When SbTe3 [P4/mmm] is calculated with r2SCAN+rVV10, the crystallographic density Dx is 6.69 g/cm³, the signed distance to the hull of all other phases (positive above) is 124 meV per atom, the cohesive energy is 2.53 eV atom⁻¹ and the density of states at the Fermi level is 0.57 per eV per atom. When ZrIr [Cmcm] (NSP calculation) is calculated with r²SCAN, the crystallographic density Dx is 12.93 g/cm³, the cohesive energy is 7.35 eV atom⁻¹ and the density of states at the Fermi level is 0.64 per eV per atom. We ran r²SCAN on CeRu2Ge2 [I4/mmm] and found that its crystallographic density Dx is 8.87 g/cm³, its signed distance to the hull of all other phases (positive above) is -66 meV per atom, its cohesive energy is 5.58 eV atom⁻¹ and its density of states at the Fermi level is 0.58 per eV per atom. We ran r2SCAN+U on Mg3MnO4 [R-3m] and found that its crystallographic density Dx is 4.10 g/cm³ and its signed distance to the hull of all other phases (positive above) is 13 meV per atom. We ran r²SCAN on epsilon-FeSi and found that its crystallographic density Dx is 6.36 g/cm³, its signed distance to the hull of all other phases (positive above) is -18 meV per atom, its cohesive energy is 4.94 eV atom⁻¹ and its density of states at the Fermi level is 0.33 per eV per atom. In the lab, FeSi (P213) shows a density of 6.1 g/cm³. When TlSbO3 [R-3] is calculated with optB86b-vdW, the crystallographic density Dx is 6.97 g/cm³ and the signed distance to the hull of all other phases (positive above) is -83 meV per atom. When ZrB [R-3m] is calculated with optB86b-vdW, the crystallographic density Dx is 6.16 g/cm³, the signed distance to the hull of all other phases (positive above) is 47 meV per atom and the density of states at the Fermi level is 0.33 per eV per atom. Measurements on ZrB (cubic, Fm-3m) find a density of 6.7 g/cm³ (theoretical density). When Ti8ON7 [Fm-3m] is calculated with r²SCAN, the crystallographic density Dx is 5.41 g/cm³, the signed distance to the hull of all other phases (positive above) is 2 meV per atom, the cohesive energy is 6.66 eV atom⁻¹ and the density of states at the Fermi level is 0.39 per eV per atom. We ran GGA-PBEsol on Ti3Ni13 [P4/mmm] and found that its crystallographic density Dx is 8.52 g/cm³, its signed distance to the hull of all other phases (positive above) is 22 meV per atom and its density of states at the Fermi level is 0.84 per eV per atom. We ran r2SCAN+rVV10 on BaYAgSe3 [Cmcm] and found that its crystallographic density Dx is 5.92 g/cm³, its signed distance to the hull of all other phases (positive above) is -22 meV per atom and its cohesive energy is 4.79 eV atom⁻¹. We ran r2SCAN+rVV10 on Y4BSe3 [R-3m] and found that its crystallographic density Dx is 5.49 g/cm³, its signed distance to the hull of all other phases (positive above) is 121 meV per atom, its cohesive energy is 5.58 eV atom⁻¹ and its density of states at the Fermi level is 0.48 per eV per atom. We ran r2SCAN+U on delafossite CuRhO2 [R-3m] and found that its crystallographic density Dx is 7.02 g/cm³ and its signed distance to the hull of all other phases (positive above) is -50 meV per atom.